Simulation summary

Crystal; System; Method; Remark; Quadrupole coupling C_Q of ¹⁷O [MHz]; Field-gradient asymmetry η
non-crystalline InGaZnO4 formed by cooling at 3 kelvin per picosecond; "O atom (bonded to 2 In and 1 Zn; 3.72 Å from the defect) at an O vacancy holding one H (charge +1; as H on metal; the missing O was bonded to 2 In and 1 Ga; nearest metals Ga at 1.9 Å, In at 2.0 Å, In at 2.4 Å, Ga at 3.3 Å and Zn at 3.4 Å)"; r²SCAN; "such values missed their lab check; a learned potential made the glass"; 4.65; 0.73